First-principles data

| compound | symmetry | system | theory | remark | result |
|---|---|---|---|---|---|
| cubic Sc2O3 | Ia-3 | N_O, charge -1, C1 symmetry, local vibrational mode: the only one | r2SCAN | its lab check passed, but had no case like this; may lie within the host's longitudinal optical band | change in harmonic vibrational frequency on ¹⁵N labelling of the ¹⁴N atom of the defect -13.8 1/cm |
| 4H-SiC | P63mc | interstitial C next to interstitial C, 4H polytype, charge +1, Cs symmetry, local vibrational mode: the highest of 4, shared by the defect's C and C | r2SCAN | - | harmonic isotopic shift Δν of the doubly labelled ¹³C₂ defect relative to the ¹²C₂ defect -57.6 1/cm; harmonic isotope shift ν(¹³C) − ν(¹²C) for one C neighbor 1.39 Å from the defect's C -7.1 1/cm |